Calculated properties

According to r2SCAN+U, K2NiPdF6 (P4/mmm, #123) has a crystallographic density Dx of 4.16 g/cm^3 and an energy relative to competing phases of 18 meV atom⁻¹.
At the r2SCAN+rVV10 level, Ag2PO3 (P-31m, #162) shows a crystallographic density Dx of 6.30 g/cm^3, an energy relative to competing phases of 191 meV atom⁻¹ and an atomization energy per atom of 4.33 eV atom⁻¹.
According to r2SCAN+D4, BOF (P3m1) has a crystallographic density Dx of 3.16 g/cm^3.
At the r²SCAN level, AgP4Br (P21, #4) shows a crystallographic density Dx of 3.74 g/cm^3 and an atomization energy per atom of 3.10 eV atom⁻¹.